Task: estimate the HSE06-D3(BJ)//r2SCAN+rVV10 result for the reaction O-Hf(NEt2)3* + H2O + H2O → O-Hf(NEt2)2(OH)* + HNEt2 + H2O (co-reactant's ligand exchange; following O-H* + Hf(NEt2)4 → O-Hf(NEt2)3* + HNEt2; the grafted Hf is bonded to one O and one OH of the surface) on hydroxylated α-cristobalite SiO2(101) with 4.9 single silanols per nm² (1.63 nm² slab cell) (remark: r2SCAN+rVV10 missed its lab check on barriers; a barrierless path may exist; a higher saddle may lie on the way; a lower path may exist).
Answer: activation barrier relative to the adsorbed state 0.58 eV and energy of the transition state above the separated reactants -0.56 eV

Task: estimate the HSE06-D3(BJ)//r2SCAN+rVV10 result for the etch step (*Si)SiH3 + HF(g) → *SiH + SiH3F(g) (HF breaking the last Si-Si back bond) on Si(111) covered by 1 ML H (one per top Si atom) (lateral cell area of 1.15 nm²) (remark: r2SCAN+rVV10 missed its lab check on barriers).
Answer: activation barrier relative to the adsorbed state 1.59 eV, ΔETS (relative to the separated reactants) 1.45 eV and activation energy of the reverse reaction, measured from the adsorbed products 2.32 eV

Q: What does HSE06-D3(BJ)//r2SCAN+rVV10 with a CCSD(T) cluster correction give for the etch step (*N)2(*NH)SiF + H2O(g) → (*N)2SiF(OH)···*NH2 (H2O adding across the Si-N back bond (to *NH)) on (0001) surface of β-Si3N4 terminated by OH (6.0 nm⁻²) and NH (6.0 nm⁻²) (periodic slab with a lateral area of 1.50 nm²) (remark: r2SCAN+rVV10 missed its lab check on barriers; the surface is metastable, as it has a lower form)?
A: The activation barrier relative to the adsorbed reactants is 2.05 eV, the ΔETS vs. isolated reactants is 1.52 eV and the reverse barrier height is 0.82 eV.

Q: What does RPBE//r2SCAN+rVV10 give for the etch step (*Si)2(*SiF)GeF + HF(g) → (*Si)2GeF2 + *SiHF (HF breaking the Ge-Si dimer bond) on Si0.5Ge0.5(100)-(2×1), with one F on each dimer atom (initial Ge site coordination: 1 F at 1.74 Å + 3 Si at 2.40/2.41/2.46 Å, A_cell = 1.22 nm²) (remark: r2SCAN+rVV10 missed its lab check on barriers; one random arrangement of the alloy)?
A: The activation barrier relative to the adsorbed state is 1.45 eV, the ΔETS (relative to the separated reactants) is 1.45 eV and the activation energy of the reverse reaction is 1.62 eV.

Q: What does ωB97M-V//r2SCAN+rVV10 give for the reaction O-H* + AlEt3 → O-AlEt2* + C2H6 (first ligand exchange) on hydroxylated m-ZrO2(001) with 7.5 bridging OH groups per nm² (1.07 nm² slab cell) (remark: r2SCAN+rVV10 missed its lab check on barriers)?
A: The activation barrier relative to the adsorbed state is 0.48 eV, the energy of the transition state above the separated reactants is -1.51 eV, the reverse reaction barrier relative to the adsorbed product state is 1.31 eV and the ΔE‡_overall, largest rise from any state to a subsequent one, desorption step included is 0.48 eV.

Q: What does rev-vdW-DF2//r2SCAN+rVV10 give for the reaction SiMe3(OMe) → SiMe3* + OMe* (with further changes of bonds; SiMe3(OMe) = methoxytrimethylsilane) on a-HfO2 (6.7 OH/nm²) (lateral cell area: 1.19 nm²) (remark: r2SCAN+rVV10 missed its lab check on barriers; a lower path may exist; one patch of a glass that a learned potential made)?
A: The activation energy from the adsorbed state is 1.30 eV and the saddle-point energy relative to the isolated reactants is 0.25 eV.